## In1 Se3 Sn1 (#162), sheet, layer number N = 1
HSE06+D3 results
mean NN distance: 2.595 Å
thickness between the outermost atoms: 3.598 Å
lattice parameter a: 6.780 Å

## NiCuTe, (001) film, about 12 Å thick (on the ordered crystal's own axes), with Ag for the outermost Cu
DFT-PBEsol results
mean NN distance: 2.574 Å
thickness between the outermost atoms: 9.278 Å
minimum distance d_min from a substitution site to any atom in the rest of the slab: 2.682 Å

## Br6 Cs2 Mn1, (111) film, roughly 12 angstroms thick, using the ordered phase's crystallographic axes, outermost cesium atoms replaced by potassium
DFT-PBEsol results
mean NN distance: 2.676 Å
thickness between the outermost atoms: 8.895 Å
minimum distance d_min from a substitution site to any atom in the rest of the slab: 3.350 Å

## B1 Pt1 (#164), (112̄0) surface plane, 4.6 Å thick film
DFT-r2SCAN results
mean NN distance: 1.983 Å
z_max − z_min of the slab's atomic positions: 3.027 Å
shortest interatomic contact: 1.946 Å

## La4Pd2Sn5 (C2/m), (110) surface, 12.9 Å film
DFT-r2SCAN results
mean NN distance: 2.894 Å
z_max − z_min of the slab's atomic positions: 11.72 Å
shortest interatomic contact: 2.698 Å

## Ir4Al (I4/m), (110) surface, 8.5 Å film
DFT-r2SCAN results
mean NN distance: 2.519 Å
z_max − z_min of the slab's atomic positions: 7.148 Å
shortest interatomic contact: 2.495 Å

## In2 Mg5 Sn2, (001) film, roughly 12 angstroms thick, using the ordered phase's crystallographic axes, outermost indium atoms replaced by gallium
DFT-PBEsol results
mean NN distance: 2.950 Å
thickness between the outermost atoms: 10.12 Å
minimum distance d_min from a substitution site to any atom in the rest of the slab: 2.840 Å

## Al1 Fe2 Si1 (#123), (110) surface plane, 7.9 Å thick film
DFT-r2SCAN results
mean NN distance: 2.363 Å
z_max − z_min of the slab's atomic positions: 6.147 Å
shortest interatomic contact: 2.318 Å

## Ga2 Ir1 La1 Ru1 (#119), (100) surface plane, 6.5 Å thick film
DFT-PBEsol results
mean NN distance: 2.541 Å
z_max − z_min of the slab's atomic positions: 4.622 Å
shortest interatomic contact: 2.360 Å

## Cr1 Ga1 Se3 (#36), sheet, N = 2 layers
r2SCAN+rVV10 results
mean NN distance: 2.416 Å
thickness between the outermost atoms: 16.74 Å
average layer-to-layer distance: 9.643 Å

## RbAuBr4 (P21/c), (001) surface, 8.7 Å film
DFT-HSE06 results
mean NN distance: 2.634 Å
z_max − z_min of the slab's atomic positions: 7.670 Å
shortest interatomic contact: 2.432 Å

## VCoNi2Si5 (Imm2), (010) surface, 5.7 Å film
DFT-r2SCAN results
mean NN distance: 2.292 Å
z_max − z_min of the slab's atomic positions: 3.950 Å
shortest interatomic contact: 2.217 Å

## O4 Si1 Sr2 (#70), (010) surface plane, 5.1 Å thick film
DFT-HSE06 results
mean NN distance: 1.883 Å
z_max − z_min of the slab's atomic positions: 4.203 Å
shortest interatomic contact: 1.627 Å

## Cl2 Hg1 O2 Pb2 (#12), sheet, layer number N = 1
r2SCAN+rVV10 results
mean NN distance: 2.401 Å
thickness between the outermost atoms: 4.305 Å
lattice parameter a: 3.900 Å
unit-cell edge length b: 11.82 Å

## Co2 Ni1 Ti6 W3 (#65)
DFT-r2SCAN results
mean NN distance: 2.626 Å
lattice parameter a: 4.354 Å
unit-cell edge length b: 13.05 Å
c-axis length: 6.132 Å
average distance between Co and its 8 nearest neighbours: 2.624 Å
average distance between Ni and its 8 nearest neighbours: 2.636 Å

## Ca1 Ir1 Pt1 Si2 (#129), (100) surface plane, 4.1 Å thick film
DFT-r2SCAN results
mean NN distance: 2.493 Å
z_max − z_min of the slab's atomic positions: 2.099 Å
shortest interatomic contact: 2.314 Å

## Au2 Cu1 (#139), (001) surface plane, 5.7 Å thick film
DFT-r2SCAN results
mean NN distance: 2.665 Å
z_max − z_min of the slab's atomic positions: 3.505 Å
shortest interatomic contact: 2.665 Å

## Cd1 F6 Hf1 (#225), (001) surface plane, 12.6 Å thick film
DFT-HSE06 results
mean NN distance: 2.023 Å
z_max − z_min of the slab's atomic positions: 12.47 Å
shortest interatomic contact: 1.909 Å

## HfNb2Sn (P21/m), (010) surface, 3.6 Å film
DFT-r2SCAN results
mean NN distance: 2.670 Å
z_max − z_min of the slab's atomic positions: 2.451 Å
shortest interatomic contact: 2.433 Å

## Zr2NiAsP (P63/mmc), (11-20) surface, 3.8 Å film
DFT-r2SCAN results
mean NN distance: 2.474 Å
z_max − z_min of the slab's atomic positions: 2.348 Å
shortest interatomic contact: 2.323 Å

## Cr1 W1 (#74), (001) surface plane, 17.0 Å thick film
DFT-r2SCAN results
mean NN distance: 2.567 Å
z_max − z_min of the slab's atomic positions: 14.87 Å
shortest interatomic contact: 2.490 Å

## Ir2 Mg1 Ti2, (101) film, roughly 11 angstroms thick, using the ordered phase's crystallographic axes, outermost iridium atoms replaced by cobalt
DFT-PBEsol results
mean NN distance: 2.541 Å
thickness between the outermost atoms: 9.949 Å
minimum distance d_min from a substitution site to any atom in the rest of the slab: 2.167 Å

## Mg1 N1 Sc2 (#194), (101̄0) surface plane, 8.3 Å thick film
DFT-r2SCAN results
mean NN distance: 2.383 Å
z_max − z_min of the slab's atomic positions: 7.508 Å
shortest interatomic contact: 2.111 Å

## Cl2 I1 Na1 (#194), (101̄0) surface plane, 3.8 Å thick film
DFT-HSE06 results
mean NN distance: 2.613 Å
z_max − z_min of the slab's atomic positions: 2.128 Å
shortest interatomic contact: 2.553 Å

## FeCN2 (P63/mmc), (11-20) surface, 4.6 Å film
DFT-PBEsol results
remark: not the ground state
mean NN distance: 1.412 Å
z_max − z_min of the slab's atomic positions: 3.097 Å
shortest interatomic contact: 1.225 Å

## Al3AsSb2 (P63mc), (10-10) surface, 7.3 Å film
DFT-HSE06 results
mean NN distance: 2.532 Å
z_max − z_min of the slab's atomic positions: 5.587 Å
shortest interatomic contact: 2.363 Å

## In2 P1 Sb1 (#11), (001) surface plane, 10.8 Å thick film
DFT-r2SCAN results
mean NN distance: 2.790 Å
z_max − z_min of the slab's atomic positions: 8.225 Å
shortest interatomic contact: 2.720 Å

## HfRh6Al5 (Cmmm), (010) surface, 12.6 Å film
DFT-r2SCAN results
mean NN distance: 2.568 Å
z_max − z_min of the slab's atomic positions: 10.83 Å
shortest interatomic contact: 2.528 Å

## MgAu3Zn4 (C2/m), (010) surface, 3.6 Å film
DFT-r2SCAN results
mean NN distance: 2.568 Å
z_max − z_min of the slab's atomic positions: 4.664 Å
shortest interatomic contact: 2.463 Å

## Cr1 Na1 Se2 (#160), (112̄0) surface plane, 9.3 Å thick film
DFT-r2SCAN results
mean NN distance: 2.570 Å
z_max − z_min of the slab's atomic positions: 7.806 Å
shortest interatomic contact: 2.409 Å

## Hf3Mn2Pd (P4/mmm), (110) surface, 9.0 Å film
DFT-r2SCAN results
mean NN distance: 2.711 Å
z_max − z_min of the slab's atomic positions: 7.677 Å
shortest interatomic contact: 2.670 Å

## Sc2Ge2Te5 (Cm), (010) surface, 11.7 Å film
DFT-r2SCAN results
mean NN distance: 2.788 Å
z_max − z_min of the slab's atomic positions: 9.681 Å
shortest interatomic contact: 2.734 Å